DFT results

Q: What does r2SCAN+rVV10 give for a 4-layer stack of MoS2 in AbA CaC AcA CbC stacking (sites lettered from the bottom, anions in capitals)?
A: The Δz between the facing atomic planes of layers 1 and 2 (bottom layer = 1) is 3.100 angstrom, the Δz between the facing atomic planes of layers 2 and 3 (bottom layer = 1) is 3.113 angstrom and the Δz between the facing atomic planes of layers 3 and 4 (bottom layer = 1) is 3.100 angstrom.

Task: estimate the rev-vdW-DF2 result for a 5-layer stack of WSe2 in AbA CaC AbA BcB CbC stacking (stacking written from the bottom layer up, anion sites capitalized) (remark: not checked against measurements).
Answer: Δz between the facing atomic planes of layers 1 and 2 (bottom layer = 1) 3.187 angstrom, Δz between the facing atomic planes of layers 2 and 3 (bottom layer = 1) 3.186 angstrom, Δz between the facing atomic planes of layers 3 and 4 (bottom layer = 1) 3.185 angstrom and Δz between the facing atomic planes of layers 4 and 5 (bottom layer = 1) 3.177 angstrom

Task: estimate the DFT-LDA result for a 3-layer stack of BN in Ab Ca Ac stacking (stacking written from the bottom layer up, anion sites capitalized) (remark: not checked against measurements).
Answer: Δz between the facing atomic planes of layers 1 and 2 (bottom layer = 1) 3.224 angstrom and Δz between the facing atomic planes of layers 2 and 3 (bottom layer = 1) 3.248 angstrom

Task: estimate the optB86b-vdW result for a 5-layer stack of WS2 in AbA CaC AbA BcB CbC stacking (stacking written from the bottom layer up, anion sites capitalized) (remark: not checked against measurements).
Answer: Δz between the facing atomic planes of layers 1 and 2 (bottom layer = 1) 3.069 angstrom, Δz between the facing atomic planes of layers 2 and 3 (bottom layer = 1) 3.067 angstrom, Δz between the facing atomic planes of layers 3 and 4 (bottom layer = 1) 3.066 angstrom and Δz between the facing atomic planes of layers 4 and 5 (bottom layer = 1) 3.076 angstrom